Calculated properties

Within r²SCAN+rVV10, the reaction Ru(tmm)(CO)3 → C7H5O3Ru* + H* (by C-H scission; Ru(tmm)(CO)3 = tricarbonyl(trimethylenemethane)ruthenium) at a full inhibitor layer of pyridine (bound by pyridine → C5H4N* + ½ H2; 4.7 per nm²), less one molecule per cell, on clean W(110) surface (cell footprint 1.48 nm²) (remark: not checked against measurements; the inhibitors move aside, over an unknown barrier; the top may be a constrained point on the way into the layer) is found to have a transition-state energy referenced to the reactants at infinite separation of -0.05 eV, a ΔE‡ (from the adsorbed state) of 0.80 eV and a shift of the transition-state energy by the inhibitor, inhibited less uninhibited surface, each at its best site of 5.73 eV.

The reaction O-H* + TiI4 → O-TiI3* + HI at a full inhibitor layer of (dimethylamino)trimethylsilane (bound by SiMe3(NMe2) + H* → SiC3H9* + C2H7N; 2.8 per nm²) on amorphous SiO2 with 4.1 OH per nm² (1.45 nm² cell) was studied in ωB97M-V//r²SCAN+rVV10 (remark: not checked against measurements; one patch of a glass that a learned potential made; the slab has a lower form), where its transition-state energy referenced to the reactants at infinite separation equals 1.71 eV, its ΔE‡ (from the adsorbed state) equals 2.27 eV, its shift of the transition-state energy by the inhibitor, inhibited less uninhibited surface, each at its best site equals 2.01 eV, its adsorbed-product state energy with respect to the isolated reactants equals 0.96 eV and its net reaction energy with reactants and products at infinite separation equals 1.07 eV.

HfCl4 adsorbed on a full inhibitor layer of 1-hexene (bound by BuCHCH2 → C6H11* + ½ H2; 2.7 per nm²) on clean Cu(111) surface (in-plane cell area 1.48 nm², pressure of the gas 10 Pa) was studied in transition-state theory on optB88-vdW//r²SCAN+rVV10 (remark: not checked against measurements; with estimated vibrations), where its log10 of the equilibrium site occupancy (fraction of sites) by the intact molecule at 250 °C, neglecting reactions equals -6.3.

MoO2Cl2 adsorbed on a full inhibitor layer of butanal (bound by butanal → C4H7O* + ½ H2; 5.4 per nm²), less one molecule per cell, on bare Pt(111) (1.67 nm² cell) was studied in r²SCAN+rVV10 (remark: not checked against measurements; it binds more strongly between the inhibitors; the reference layer relaxed to a lower form), where its adsorption energy for molecular (undissociated) adsorption, negative if favourable equals -0.70 eV.

The reaction Ru(tmm)(CO)3 → Ru(tmm)(CO)2* + CO* (Ru(tmm)(CO)3 = tricarbonyl(trimethylenemethane)ruthenium) at a full inhibitor layer of acetic acid (bound by AcOH → C2H3O* + O* + ½ H2; 3.9 per nm²), less one molecule per cell, on clean Mo(110) surface (in-plane cell area 1.54 nm², pressure of the gas 10 Pa) was studied in transition-state theory on optB88-vdW//r²SCAN+rVV10 (remark: not checked against measurements; from a constrained structure, not a true saddle; the inhibitors move aside, over an unknown barrier; the top is only an upper limit; the top may be a constrained point on the way into the layer; with estimated vibrations), where its log10(net TOF / s⁻¹) at 150 °C, without competing reactions equals -11.8, its log10(net TOF / s⁻¹) at 250 °C, without competing reactions equals -10.1 and its log10(net TOF / s⁻¹) at 350 °C, without competing reactions equals -8.9.

Within optB88-vdW//r²SCAN+rVV10, tricarbonyl(trimethylenemethane)ruthenium adsorbed on a full inhibitor layer of hexafluoroacetylacetone (enol) (bound by Hhfac → C5HO2F6* + ½ H2; 2.5 per nm²) on clean Ru(0001) surface (cell footprint 1.57 nm²) (remark: not checked against measurements) is found to have an adsorption energy for molecular (undissociated) adsorption, negative if favourable of -0.58 eV.

Within transition-state theory on ωB97M-V//r²SCAN+rVV10, the reaction MoH(C5H5)2* + H2 → MoH2(C5H5)* + CpH on O-MoH(C5H5)2*-modified a-HfO2 (6.7 OH per square nanometre), the chemisorbed product of O-H* + MoCp2H2 → O-MoH(C5H5)2* + H2 (in-plane cell area 1.19 nm², pressure of the gas 10 Pa) (remark: not checked against measurements; a lower path may exist; one patch of a glass that a learned potential made; the reference surface relaxed to a lower form; with estimated vibrations) is found to have a log10 of the surface reaction rate constant relative to the adsorbed state, k in s⁻¹, T = 250 °C of -7.8.

The reaction Si-H* + Ru(tmm)(CO)3 → Si-Ru(CO)3(tmm·H)* (Ru(tmm)(CO)3 = tricarbonyl(trimethylenemethane)ruthenium) on Si(110), with one H on each top Si atom (1.25 nm² cell) was studied in HSE06-D3(BJ)//r²SCAN+rVV10 (remark: r2SCAN+rVV10 missed its lab check on barriers; from a constrained structure, not a true saddle), where its ΔE‡ (from the adsorbed state) equals 1.66 eV and its transition-state energy referenced to the reactants at infinite separation equals 1.22 eV.

Within transition-state theory on r²SCAN+rVV10, the reaction Ru(chd)(CO)3 → C9H7O3Ru* + H* (by C-H scission, on the surface's metal atoms; Ru(chd)(CO)3 = tricarbonyl(1,3-cyclohexadiene)ruthenium) on distorted cubic TaN(100), bare (in-plane cell area 1.54 nm², pressure of the gas 10 Pa) (remark: this method missed its lab check on sticking probabilities; a structure isn't fully relaxed; assumes that the H is carried off; its electronic state is in doubt; other bonds change too; the ideal slab's distortion is peculiar to this cell) is found to have a log10(net TOF / s⁻¹) at 150 °C, without competing reactions of -1.1, a log10(net TOF / s⁻¹) at 250 °C, without competing reactions of 1.6, a log10(net TOF / s⁻¹) at 350 °C, without competing reactions of 3.4 and a log10(net TOF / s⁻¹) at 450 °C, without competing reactions of 4.0.

Within rev-vdW-DF2//r²SCAN+rVV10, methoxo(methyl)bis(methylcyclopentadienyl)hafnium adsorbed on TiN(111), with a full layer of O in the places of the next N, and H on one O in three (1.62 nm² cell) (remark: not checked against measurements) is found to have an adsorption energy for molecular (undissociated) adsorption, negative if favourable of -1.12 eV.

H2 adsorbed on amorphous TiO2 with 4.1 OH per nm², carrying the product of O-H* + Ru(chd)(CO)3 → O-Ru(CO)3(chd·H)* (in-plane cell area 1.46 nm², pressure of the gas 10 Pa) was studied in transition-state theory on optB88-vdW//r²SCAN+rVV10 (remark: not checked against measurements; one patch of a glass that a learned potential made), where its log10 of the equilibrium site occupancy (fraction of sites) by the intact molecule at 250 °C, neglecting reactions equals -8.4.

The reaction F* + Hf(NEtMe)4 → NEtMe* + HfF(NEtMe)3 (Hf(NEtMe)4 = tetrakis(ethylmethylamido)hafnium) on amorphous Si3N4 with F and NH surface densities of 4.3 and 4.3 nm⁻², respectively (in-plane cell area 1.16 nm², pressure of the gas 10 Pa) was studied in transition-state theory on HSE06-D3(BJ)//r²SCAN+rVV10 (remark: r2SCAN+rVV10 missed its lab check on sticking probabilities; crowded by its periodic images; its edge-sharing tetrahedra may be unusually reactive; one patch of a glass that a learned potential made; the slab has a lower form; with estimated vibrations), where its log10(net TOF / s⁻¹) at 150 °C, without competing reactions equals -1.3, its log10(net TOF / s⁻¹) at 250 °C, without competing reactions equals -2.1, its log10(net TOF / s⁻¹) at 350 °C, without competing reactions equals -2.6 and its log10(net TOF / s⁻¹) at 450 °C, without competing reactions equals -2.9.

The reaction HfCl4 → HfCl3* + Cl* at a full inhibitor layer of (dimethylamino)trimethylsilane (bound by SiMe3(NMe2) + H* → SiC3H9* + C2H7N; 2.8 per nm²), less one molecule per cell, on hydroxylated (0001) surface of wurtzite ZnO with 5.6 bridging OH groups per nm² (in-plane cell area 1.44 nm², pressure of the gas 10 Pa) was studied in transition-state theory on rev-vdW-DF2//r²SCAN+rVV10 (remark: not checked against measurements; the polar slab has an unscreened field; the product can fall back, so it assumes a further step that takes 1 s; with estimated vibrations), where its log10(net TOF / s⁻¹) at 150 °C, without competing reactions equals -4.1, its log10(net TOF / s⁻¹) at 250 °C, without competing reactions equals -3.2 and its log10(net TOF / s⁻¹) at 350 °C, without competing reactions equals -2.6.

MoO2Cl2 adsorbed on a full inhibitor layer of aniline (bound by aniline → C6H6N* + H*; 4.5 per nm²), less one molecule per cell, on clean (001) surface of C54-TiSi2 (in-plane cell area 1.57 nm², pressure of the gas 10 Pa) was studied in transition-state theory on r²SCAN+rVV10 (remark: not checked against measurements; a ligand has nearly transferred in the adsorbed state; the slab has a lower form; with estimated vibrations), where its log10 of the equilibrium site occupancy (fraction of sites) by the intact molecule at 400 °C, neglecting reactions equals 0.0.

Within rev-vdW-DF2//r²SCAN+rVV10, the reaction Si-H* + RuO4 → Si-(RuO4·H)* on Si0.5Ge0.5(100)-(2×1) slab with one H adsorbed on each atom of the surface dimers (cell footprint 1.22 nm²) (remark: r2SCAN+rVV10 missed its lab check on barriers; one random arrangement of the alloy) is found to have a transition-state energy referenced to the reactants at infinite separation of -0.37 eV.

The reaction Ru(acac)(CO)2* + H2 → RuH(CO)2* + Hacac on Cu2O(100) with 5.6 bridging OH per nm² (a model of copper's native oxide), carrying the product of O-H* + Ru(acac)2(CO)2 → O-Ru(acac)(CO)2* + Hacac (1.43 nm² cell, gas at 10 Pa) was studied in transition-state theory on r²SCAN+rVV10 (remark: not checked against measurements; the precursor's own reaction is doubtful; the reference surface relaxed to a lower form; the surface rearranged as it relaxed), where its E_a for desorption of the gaseous product (Arrhenius, 250 °C) equals 1.56 eV, its base-10 logarithm of the Arrhenius A factor for release of the gaseous product from the surface, in s⁻¹, at 250 °C equals 19.7 and its log10 of the rate coefficient for desorption of the gaseous product in s⁻¹ at 250 °C equals 4.7.

The reaction MoCl5 → MoCl4* + Cl* at a full inhibitor layer of aniline (bound by aniline → aniline*; 1.3 per nm²) on bare Ir(111) (1.59 nm² cell) was studied in optB88-vdW//r²SCAN+rVV10 (remark: not checked against measurements), where its transition-state energy referenced to the reactants at infinite separation equals -3.43 eV, its ΔE‡ (from the adsorbed state) equals 0.40 eV, its shift of the transition-state energy by the inhibitor, inhibited less uninhibited surface, each at its best site equals -0.25 eV and its adsorbed-product state energy with respect to the isolated reactants equals -4.62 eV.

Within transition-state theory on rev-vdW-DF2//r²SCAN+rVV10, the reaction Ru(tmm)(CO)3 → C7H5O3Ru* + H* (by C-H scission, and then H2O leaves to the gas; Ru(tmm)(CO)3 = tricarbonyl(trimethylenemethane)ruthenium) at a full inhibitor layer of 3-hexyne (bound by hexyne + H* → C6H11*; 2.8 per nm²) on model of the native oxide film on cobalt, wurtzite CoO(0001) with bridging OH at a surface density of 5.7 nm⁻² (in-plane cell area 1.40 nm², pressure of the gas 10 Pa) (remark: not checked against measurements; an unconfirmed saddle; this method nearly closes the oxide's gap; with estimated vibrations) is found to have a log10(net TOF / s⁻¹) at 150 °C, without competing reactions of -34.0, a log10(net TOF / s⁻¹) at 250 °C, without competing reactions of -26.9 and a log10(net TOF / s⁻¹) at 350 °C, without competing reactions of -22.1.

Within transition-state theory on optB88-vdW//r²SCAN+rVV10, the reaction Ge-H* + MoF6 → Ge-F* + MoHF5 on Ge(100)-(2×1), with one H on each dimer atom (1.28 nm² cell, gas at 10 Pa) (remark: r2SCAN+rVV10 missed its lab check on sticking probabilities; a higher saddle may lie on the way; an electron probably moves on adsorption; the path was followed in a higher electronic state) is found to have an Arrhenius E_a of the reaction from the adsorbed state at 250 °C of 1.07 eV and a log10 of the surface reaction rate constant relative to the adsorbed state, k in s⁻¹, T = 250 °C of 0.8.

The reaction O-H* + AlMe2(OiPr) → O-AlMe2* + iPrOH (AlMe2(OiPr) = isopropoxodimethylaluminium) at a full inhibitor layer of aniline (bound by aniline + OH* → C6H6N* + H2O; 4.5 per nm²), less one molecule per cell, on a-Al2O3 with an OH site density of 7.2 sites/nm² (in-plane cell area 1.11 nm², pressure of the gas 10 Pa) was studied in transition-state theory on optB88-vdW//r²SCAN+rVV10 (remark: not checked against measurements; from a constrained structure, not a true saddle; one patch of a glass that a learned potential made; the slab has a lower form; the top may be a constrained point on the way into the layer; with estimated vibrations), where its log10 of the surface reaction rate constant relative to the adsorbed state, k in s⁻¹, T = 250 °C equals 1.1.

Within transition-state theory on optB88-vdW//r²SCAN+rVV10, tetrakis(ethylmethylamido)hafnium adsorbed on clean NiAl (110) facet (cell footprint 0.92 nm²) (remark: not checked against measurements; crowded by its periodic images) is found to have an Arrhenius activation energy of molecular desorption at 250 °C of 2.15 eV, a log10 of the molecular desorption rate constant in s⁻¹ at 150 °C of -2.4, a log10 of the molecular desorption rate constant in s⁻¹ at 250 °C of 2.6, a log10 of the molecular desorption rate constant in s⁻¹ at 350 °C of 5.9 and a log10 of the molecular desorption rate constant in s⁻¹ at 450 °C of 8.3.

Within transition-state theory on optB88-vdW//r²SCAN+rVV10, HfCl4 adsorbed on a full inhibitor layer of butylphosphonic acid (bound by BuPO3H2 + OH* → PC4H10O3* + H2O; 1.4 per nm²), less one molecule per cell, on amorphous WO3 slab with a surface OH density of 4.1 per nm², modeling the native oxide on tungsten (cell footprint 1.46 nm²) (remark: not checked against measurements; one patch of a glass that a learned potential made; with estimated vibrations) is found to have an Arrhenius activation energy of molecular desorption at 250 °C of 1.13 eV, a log10 of the molecular desorption rate constant in s⁻¹ at 150 °C of 3.8, a log10 of the molecular desorption rate constant in s⁻¹ at 250 °C of 6.4 and a log10 of the molecular desorption rate constant in s⁻¹ at 350 °C of 8.1.